Formula, System, Theory, Remark, Result
amorphous InGaZnO4, "Ga atom (bonded to 5 O; 3.55 Å from the defect) at interstitial H (charge -1; as H on metal; nearest metals In at 1.8 Å, In at 1.8 Å, Ga at 2.7 Å, Ga at 3.1 Å and In at 3.2 Å)", HSE06 on r²SCAN geometries, such values missed their lab check; a learned potential made the glass; usually not the lowest form at this charge, ⁷¹Ga C_Q -9.6 MHz
Ga2O3 in the amorphous state, "Ga atom (bonded to 4 O; 2.65 Å from the defect) at interstitial H (charge -1; as a hydroxyl; nearest metals Ga at 2.5 Å, Ga at 2.5 Å, Ga at 2.6 Å, Ga at 2.7 Å and Ga at 2.7 Å)", HSE06 on r²SCAN geometries, "such values missed their lab check; a learned potential made the glass; metals trap two of the electrons, and in HSE06 such forms are almost never as stable as charge +1; includes a lasting rearrangement of the glass; the sign means little, as η is near 1", ⁷¹Ga C_Q -12.4 MHz
a-In–Ga–Zn–O with cation ratio In:Ga:Zn = 2:1:1, "Ga atom (bonded to 4 O; 3.89 Å from the defect) at an O vacancy (charge 0; the missing O was bonded to 2 In, 1 Ga and 1 Zn; nearest metals Ga at 1.7 Å, In at 2.0 Å, In at 2.2 Å, Zn at 2.2 Å and Zn at 3.1 Å)", r2SCAN meta-GGA, such values missed their lab check; a learned potential made the glass; it may ionize in a larger cell, ⁷¹Ga C_Q -19.9 MHz; asymmetry parameter η of the electric field gradient tensor 0.78
amorphous indium gallium oxide with an atomic In:Ga ratio of 1:5, "Ga atom (bonded to 4 O; 3.00 Å from the defect) at an O vacancy holding one H (charge -1; as H on metal; the missing O was bonded to 3 Ga; nearest metals Ga at 1.6 Å, In at 1.8 Å, Ga at 2.1 Å, Ga at 3.1 Å and Ga at 3.4 Å)", LAK on r²SCAN geometries, "such values missed their lab check; a learned potential made the glass; metals trap two of the electrons, and in HSE06 such forms are almost never as stable as charge +1", ⁷¹Ga C_Q -19.6 MHz